gas-phase dissociation AlH(SiMe3) → Al(SiMe3) + H by ωB97M-V//ωB97X-D3(BJ) (remark: not checked against measurements) -> bond dissociation energy D_0 2.22 eV
gas-phase dissociation SiHMeCl → SiMeCl + H by ωB97M-V//ωB97X-D3(BJ) (remark: not checked against measurements) -> bond dissociation energy D_0 2.29 eV